First-principles data

Y3Sc2InN6 in Pm | PET-MAD-S 1.6+D3(BJ) (machine-learned potential) | compression modulus: 168 GPa